{"formula": "rock-salt ClLi", "xc": "rSCAN", "mean electron effective mass [electron masses]": 0.47}
{"formula": "trigonal Cd4S5SeZn2", "sg": "P3m1", "xc": "DFT (LDA)", "mean electron effective mass [electron masses]": 0.11}
{"formula": "orthorhombic GeN2Sn", "sg": "Ima2", "case": "(001) plane strained biaxially by -0.75%", "xc": "DFT (LDA)", "mean electron effective mass [electron masses]": 0.27}
{"formula": "orthorhombic BN", "sg": "Fmm2", "case": "-3% [010] uniaxial strain, lateral dimensions fixed", "xc": "DFT (LDA)", "mean electron effective mass [electron masses]": 0.45}